Simulation summary

r²SCAN+D4 gives LiGe2As3 [Cc] a theoretical E_g^dir of 0.67 eV.

DFT-r2SCAN predicts that ZrBeB [Pmma] has a net spin moment of 0.00 μB/atom.

DFT-r2SCAN predicts that Nd2Ti4O11 [C2/c] (remark: 4f moments left out) has a net spin moment of 0.00 μB/atom.

DFT-r2SCAN gives CrSeBr [Pmmn] a hole effective mass in the heaviest direction of 3.24 m_e, a hole density-of-states effective mass of 0.69 m_e, an energy separation between the highest and second-highest valence bands at the VBM k-point of 0.25 eV and a closest approach in energy of the top valence band to the next lower band around the VBM of 0.14 eV.